First-principles data

Crystal  Case  Method  Remark  e²qQ/h for ⁶⁹Ga [MHz]  η  Site spin magnetisation (Voronoi-cell integration) [electrons]  s contribution to the site's PAW-sphere spin magnetisation [electrons]  Spin-up minus spin-down p occupation in the atom's PAW sphere [electrons]  d contribution to the site's PAW-sphere spin magnetisation [electrons]
hexagonal gallium mononitride  manganese–nitrogen defect pair (Mn_Ga–N_i), charge +1, spin 2, about Cs symmetry, nucleus: Ga with 4 N at 1.94 to 1.96 Å, 3.17 Å from the atom with the most spin, mean of 2 alike  hybrid DFT (HSE06)  a state with opposed spins is lower; not HSE06's ground state  6.95  0.22  0.009  0.003  0.006  0.001